Q: What does LAK on r2SCAN geometries give for MgZnO$_{2}$:In (space group Pmc2₁) with In substituting 12.5% of Zn, [In_Zn] = 2.6×10²¹ cm⁻³ (chemically ordered alloy, periodic neutral impurities, r2SCAN lattice of the undoped host, spin-orbit coupling neglected) (remark: not checked against measurements)?
A: The shift of the valence band edge on doping (aligned at the host's cores) is -0.106 eV, the spectral weight kept by the valence band edge is 94 %, the share of the valence band edge on In is 0.3 %, the shift of the conduction band edge on doping (aligned at the host's cores) is -0.382 eV, the spectral weight kept by the conduction band edge is 96 % and the share of the conduction band edge on In is 18 %.

Task: estimate the r²SCAN result for nickel substituting for Co at the Σ5 (310)[001] symmetric tilt grain boundary in fluorite CoSi$_{2}$ (number of solute atoms per unit GB area = 1.12 nm⁻²) (remark: a lower structure may exist).
Answer: shortest Ni-Si distance 2.33 Å, shortest Ni-Co distance 2.51 Å, Bader charge of the Ni solute -0.19 e and expansion normal to the boundary, relative to the clean one 0.01 Å

Q: What does a mean-field microkinetic model on r2SCAN+rVV10//rev-vdW-DF2 (worse than guessing on published processes) give for thermal ALD of ZrAl3 on Al-terminated D023-ZrAl3(110) from ZrBr4, then Al(CH3)3, then H2 (doses: 10 Pa for 2 s then 100 Pa for 10 s then 100 Pa for 10 s, with 5 s purges) (remark: this model missed its lab check; saturation is unsure, as dense layers rebuild the surface; no growth of ZrAl3, with solid C favoured; that may be false, as this functional puts deposition too far uphill)?
A: The net Al growth per cycle (200 °C) is 0.014 atoms/nm² and the net Zr growth per cycle (200 °C) is 0.00 atoms/nm².

Q: What does RPBE//r2SCAN+rVV10 give for the ligand transfer F* + SiHCl(CH3)2 → Cl* + SiHF(CH3)2, which hands Cl to a top Y atom (originally bonded to 3 O and 3 F) on fluorinated bixbyite Y$_{2}$O$_{3}$(111), F areal density 3.1 × 10¹⁴ cm⁻² (surface area of 1.94 nm² per cell) (remark: r2SCAN+rVV10 missed its lab check on barriers; the reagent may bind far more strongly at the surface's O)?
A: The activation barrier (from the adsorbed state) is 1.21 eV and the overall barrier (largest rise from any state to a later one, desorption included) is 1.38 eV.

Q: What does binary-encounter-Bethe (BEB) theory on G0W0 levels//ωB97X-D3(BJ) give for gaseous Co(SiCl3)(CO)3 (name: tricarbonyl(trichlorosilyl)cobalt) (remark: not checked against measurements)?
A: The peak total electron-impact ionization cross section is 24.9 Å² and the electron energy at the peak of the ionization cross section is 84 eV.

Task: estimate the LAK on r2SCAN geometries result for an O atom (bonded to 3 Ga; 3.33 Å from the defect) at interstitial H (charge +1; as a hydroxyl; nearest metals Ga at 2.4 Å, Ga at 2.7 Å, Ga at 3.1 Å, Ga at 3.3 Å and Ga at 3.3 Å) in Ga$_{2}$O$_{3}$ (amorphous) (remark: such values missed their lab check; a learned potential made the glass).
Answer: quadrupole coupling C_Q of ¹⁷O 4.55 MHz

Q: What does DD-PBE0 on r2SCAN geometries give for an extra Mo atom in amorphous Ta3N5 (charge 0, mean over cells' lowest sites) (remark: not checked against measurements; a learned potential made the glass; charge or spin leaves the guest in some cells)?
A: The solution energy (against a free Mo atom) is -6.29 eV.

Task: estimate the collision-limit rate theory on ωB97M-V//ωB97X-D3(BJ) result for the protolytic elimination of HCl from Al(CH$_{3}$O)$_{2}$Cl + CH$_{3}$OH to form Al(CH$_{3}$O)$_{3}$ in the gas phase (remark: this method missed its lab check on rates; no saddle was found, and the real rate may be far lower).
Answer: log10 of an upper bound on the reaction probability per collision (100 °C, high-pressure limit) -4.6, log10 of an upper bound on the reaction probability per collision (200 °C, high-pressure limit) -3.9, log10 of an upper bound on the reaction probability per collision (300 °C, high-pressure limit) -3.4 and log10 of an upper bound on the reaction probability per collision (400 °C, high-pressure limit) -3.1

Q: What does LAK on r2SCAN geometries give for an O atom (bonded to 2 In and 2 Ga; 3.03 Å from the defect) at interstitial H (charge -1; as a hydroxyl; nearest metals Ga at 2.3 Å, Ga at 2.3 Å, Ga at 2.7 Å, In at 2.8 Å and In at 2.9 Å) in a-In–Ga–Zn–O with cation ratio In:Ga:Zn = 2:3:1 (remark: such values missed their lab check; a learned potential made the glass; metals trap two of the electrons, and in HSE06 such forms are almost never as stable as charge +1)?
A: The quadrupole coupling C_Q of ¹⁷O is -1.76 MHz.

Q: What does r2SCAN+rVV10 give for the ligand transfer F* + CH3COOH → CH3COO* + HF, which hands CH3COO to a top Hf atom (originally bonded to 6 F) on HfF4(100) (1.52 nm² cell) (remark: the product has a lower form)?
A: The zero-point correction to the reaction energy (from the separated reactants to the separated products) is -0.06 eV.

Task: estimate the r2SCAN+rVV10 result for a C atom (in C2H5; bonded to 3 H and C) of the adsorbed product of the step ZnEt2 → ZnEt* + Et* on clean InP(110) (coverage 0.68 × 10¹⁴ cm⁻²) (remark: the product may have lower forms).
Answer: shortest bond length C-H 1.09 Å, longest bond length C-H 1.10 Å, bond length C-C 1.52 Å and height above the adsorbate-free surface's top heavy atom 2.2 Å

Task: estimate the transition-state theory with Eckart tunneling on ωB97M-V//ωB97X-D3(BJ) result for Sn(N(CH$_{3}$)$_{2}$)4(g) + CH$_{3}$OH(g) → Sn(N(CH$_{3}$)$_{2}$)3(CH$_{3}$O)(g) + HN(CH$_{3}$)$_{2}$(g) (remark: this method missed its lab check on rates; overstated, as the saddle lies below the reactants).
Answer: log10 of the rate constant in cm³ molecule⁻¹ s⁻¹ (100 °C, high-pressure limit) -14.0, log10 of the rate constant in cm³ molecule⁻¹ s⁻¹ (200 °C, high-pressure limit) -14.0, log10 of the rate constant in cm³ molecule⁻¹ s⁻¹ (300 °C, high-pressure limit) -14.0 and log10 of the rate constant in cm³ molecule⁻¹ s⁻¹ (400 °C, high-pressure limit) -13.9

Task: estimate the PBEsol ΔSCF on r2SCAN+rVV10 geometries result for a Hf atom (bonded to 4 I, and to N of the surface) of intact adsorbed HfI4 on clean cubic TaN(100) in a distorted geometry (coverage 0.65 × 10¹⁴ cm⁻²) (remark: its lab check passed, but had no case like this; the thin slab distorts; the surface is metastable, as it has a lower form; the slab is probably too thin, so it may be 0.4 eV off; its calibration, in a metal, may not carry over; less sure for a transition metal in a compound).
Answer: core-level Hf 4f7/2 binding energy (from the Fermi level, calibrated to one measured line) 15.26 eV

Q: What does r²SCAN give for a near-interface N dangling bond back-bonded to two Si for Si$_{3}$N$_{4}$ on Si(001) (3.0 Å into the amorphous Si3N4 from interface 1, total charge 0, reaction: N-H + H′2 → N-H′ + HH′) (remark: one path at one site in one model; not checked against measurements)?
A: The forward barrier is 2.01 eV.

Q: What does r2SCAN with half a core hole give for an O atom (neighbours Zn at 1.94 Å (which has 3 O), Zn at 2.01 Å (4 O), Zn at 2.02 Å (4 O), Zn at 2.15 Å (4 O); 1.52 Å from the defect) at an O vacancy (charge +2; the missing O was bonded to 4 Zn; nearest metals Zn at 1.8 Å, Zn at 1.9 Å, Zn at 2.0 Å, Zn at 2.1 Å and Zn at 3.0 Å) in a-InZnO (In:Zn = 1:3) (remark: such values missed their lab check; a learned potential made the glass)?
A: The shift of the onset of the O K-edge absorption (relative to the same atom without the defect) is -0.17 eV and the shift of the centroid of the O K-edge absorption (relative to the same atom without the defect) is -0.37 eV.

Task: estimate the r2SCAN ΔSCF result for a boron–chlorine defect pair (B$_{\mathrm{Si}}$–Cl$_{\mathrm{C}}$) in 4H-SiC (4H polytype, charge 0, on the C site with 4 Si at 1.88 to 1.90 Å and the Si site with 4 C at 1.88 to 1.89 Å, atom: Cl with 3 Si at 2.19 to 2.62 Å and 1 B at 2.37 Å, part of the defect) (remark: such values missed their lab check, which had only other elements).
Answer: core-level Cl 2p binding-energy shift (relative to Cl on C's site at charge +3) -2.08 eV, initial-state part of the Cl 2p shift (relative to Cl on C's site at charge +3) -2.19 eV and final-state (screening) part of the Cl 2p shift (relative to Cl on C's site at charge +3) 0.11 eV